Computed values

Calculations on AgZn2AlSe4 in I-42m, #121 with DFT (PBEsol) yield a reciprocal of the direction-averaged inverse hole effective mass of 0.270 m_0, a shear modulus (VRH average) of 23.54 GPa, a Young's modulus (Voigt–Reuss–Hill average) of 62.87 GPa, a single-crystal elastic constant C11 of 83.95 GPa, a single-crystal elastic constant C12 of 53.46 GPa and a single-crystal elastic constant C13 of 54.19 GPa. With r2SCAN+D3(BJ), we obtain for Rb2KNa3F6 in C2, #5 (remark: doubtful) a reciprocal of the direction-averaged inverse hole effective mass of 3.660 m_0. With PBEsol+D3(BJ), we obtain for Al3As3Si3SeS2 in P31m, #157 a reciprocal of the direction-averaged inverse hole effective mass of 0.307 m_0, a shear modulus (VRH average) of 24.95 GPa, a Young's modulus (Voigt–Reuss–Hill average) of 62.40 GPa, a maximum zone-centre vibrational frequency of the computational cell of 507.3 cm⁻¹ and a ν_VRH of 0.250. With DFT (r2SCAN), we obtain for Pb2Zn2S3Se in R3m a reciprocal of the direction-averaged inverse hole effective mass of 0.762 m_0. Calculations on LiAgTe in Cmme with DFT (r2SCAN) yield a reciprocal of the direction-averaged inverse hole effective mass of 0.540 m_0. Calculations on Li2PtO3 in C2/m, #12 with TASK (remark: doubtful) yield a reciprocal of the direction-averaged inverse hole effective mass of 2.162 m_0. With SCAN, we obtain for ordered Hf0.5Ti0.5Se2 in P21, #4 a reciprocal of the direction-averaged inverse hole effective mass of 0.315 m_0. Calculations on RbLi2PBr6 in R-3, #148 with DFT (r2SCAN) yield a reciprocal of the direction-averaged inverse hole effective mass of 2.912 m_0. Calculations on K2ThI5Br in Cm, #8 with r2SCAN+D3(BJ) (remark: doubtful) yield a reciprocal of the direction-averaged inverse hole effective mass of 1.417 m_0. With r2SCAN+rVV10, we obtain for MgHg2Zn3S6 in Cm, #8 a reciprocal of the direction-averaged inverse hole effective mass of 0.450 m_0. With DFT (r2SCAN), we obtain for KTlH2F4 in I422, #97 a reciprocal of the direction-averaged inverse hole effective mass of 0.991 m_0. With PBEsol+D3, we obtain for PbZn3TeSSe2 in Cm a reciprocal of the direction-averaged inverse hole effective mass of 0.620 m_0. With HISS+SOC, we obtain for K2NaTa3O9 in P-3m1, #164 (remark: doubtful) a reciprocal of the direction-averaged inverse hole effective mass of 1.344 m_0. With DFT (r2SCAN), we obtain for Y3Sc2InN6 in P3m1, #156 a reciprocal of the direction-averaged inverse hole effective mass of 0.445 m_0. Calculations on CdGa2SiO6 in P-3m1, #164 with r2SCAN+D3(BJ) yield a reciprocal of the direction-averaged inverse hole effective mass of 1.297 m_0. Calculations on CsZnP in P-6m2, #187 with DFT (r2SCAN) yield a reciprocal of the direction-averaged inverse hole effective mass of 0.260 m_0.